{"formula": "KEuO2", "sg": "R-3m", "xc": "MS-PBEl", "volume [Å³ per atom]": 17}
{"formula": "Nb5V5Pd2", "sg": "Pmmm, #47", "case": "1 + 1 superlattice", "xc": "DFT-PBEsol", "energy of formation [eV per atom]": 0.0}
{"formula": "ordered ZnGa0.5Al0.5", "sg": "C2/m, #12", "xc": "DFT-PBEsol", "density of states within about 0.4 eV of the Fermi level [states/eV per atom]": 0.312}
{"formula": "CdHgRu4P2", "sg": "C2/m", "case": "2 + 2 superlattice", "xc": "PET-OMat-S (machine-learned potential)", "volume [Å³ per atom]": 16}
{"formula": "ErIrGe3", "sg": "I4mm, #107", "xc": "BEEF-vdW", "energy of formation [eV per atom]": -0.5}
{"formula": "CsRhS2", "sg": "R-3m, #166", "xc": "SOGGA", "mean electron mass [electron masses]": 0.37}
{"formula": "zinc-blende ScN", "sg": "F-43m", "xc": "DFT-r2SCAN", "longitudinal speed of sound in a polycrystal [km/s]": 7.934, "transverse speed of sound in a polycrystal [km/s]": 3.755, "elastic Debye temperature [K]": 515.0, "observed": "ScN (Fm-3m): Debye temperature = 721 K"}
{"formula": "Sr2La2CoRh", "sg": "C2/m, #12", "case": "2 + 2 superlattice", "xc": "DFT-HSE06", "calculated band gap [eV]": 0.0}